Simulation summary

Q: What does r2SCAN on r2SCAN+rVV10 geometries give for a surface Ge atom (bonded to O and 2 Ge, and to O of the adsorbate; 1.6 Å below the adsorbate-free surface's top heavy atom) beside reacted O2 (inserted into a surface Ge-Ge bond) on OH/H-terminated Ge(100)-(2×1) (one of each per dimer, all OH on the same side of the dimer row) (coverage 0.78 per nm²) (remark: other products may be lower)?
A: The Bader charge of Ge (ground state) is 1.16 e and the Bader charge of Ge (with the core hole, counting its charge) is 1.08 e.